MoWTe4 in #187 (at 4 GPa) was studied in rev-vdW-DF2, where its theoretical band gap equals 0.47 eV. Within PBE0, beta-SiC (uniaxial ε_[001] = +2.4%, ε⊥ = 0) is found to have a theoretical band gap of 2.94 eV. Measurements on unstrained SiC (β, sphalerite, F-43m) find a band gap of 2.3 eV (298 K).